Calculated properties

When Rb4P2Se9 in C2/c is calculated with r2SCAN+rVV10, the shortest P–Se bond length is 2.16 angstrom, the shortest Se–Se bond length is 2.35 angstrom and the shortest Rb–Se bond length is 3.44 angstrom.